Calculated properties

gas-phase protolysis TaH(NH2)2Cp2 + NH3 → Ta(NH2)3Cp2 + H2 / transition-state theory with Eckart tunneling on PW6B95-D3(BJ)//ωB97X-D3(BJ) (remark: the same calculation in ωB97M-V missed its lab check on rates) / log₁₀[k∞(100 °C)/(cm³ molec⁻¹ s⁻¹)] -27.5 / log₁₀[k∞(200 °C)/(cm³ molec⁻¹ s⁻¹)] -24.6 / log₁₀[k∞(300 °C)/(cm³ molec⁻¹ s⁻¹)] -22.6 / log₁₀[k∞(400 °C)/(cm³ molec⁻¹ s⁻¹)] -21.2
the gas-phase silylation SiBr4 + SiHCl3 → SiBr3SiCl3 + HBr / transition-state theory with Eckart tunneling on CCSD(T)//ωB97X-D3(BJ) (remark: not checked against measurements; its basis overbinds saddles with such heavy atoms, so the barrier is probably too low) / log₁₀[k∞(100 °C)/(cm³ molec⁻¹ s⁻¹)] -54.6 / log₁₀[k∞(200 °C)/(cm³ molec⁻¹ s⁻¹)] -46.2 / log₁₀[k∞(300 °C)/(cm³ molec⁻¹ s⁻¹)] -40.7 / log₁₀[k∞(400 °C)/(cm³ molec⁻¹ s⁻¹)] -36.8
the gas-phase ligand exchange MoO2(CH3)Cl + Al(CH3)3 → MoO2(CH3)2 + Al(CH3)2Cl / transition-state theory with Eckart tunneling on PBE0-D3(BJ)//ωB97X-D3(BJ) (remark: not checked against measurements; part of the path wasn't followed, so the barrier may be higher; overstated, as the saddle lies below the reactants) / log₁₀[k∞(100 °C)/(cm³ molec⁻¹ s⁻¹)] -10.0 / log₁₀[k∞(200 °C)/(cm³ molec⁻¹ s⁻¹)] -11.0 / log₁₀[k∞(300 °C)/(cm³ molec⁻¹ s⁻¹)] -11.7 / log₁₀[k∞(400 °C)/(cm³ molec⁻¹ s⁻¹)] -12.2
gas-phase protolysis Pt(CH3)2CpI + HI → Pt(CH3)CpI2 + CH4 / transition-state theory with Eckart tunneling on ωB97M-V//ωB97X-D3(BJ) (remark: this method missed its lab check on rates) / log₁₀[k∞(100 °C)/(cm³ molec⁻¹ s⁻¹)] -29.7 / log₁₀[k∞(200 °C)/(cm³ molec⁻¹ s⁻¹)] -26.4 / log₁₀[k∞(300 °C)/(cm³ molec⁻¹ s⁻¹)] -24.1 / log₁₀[k∞(400 °C)/(cm³ molec⁻¹ s⁻¹)] -22.6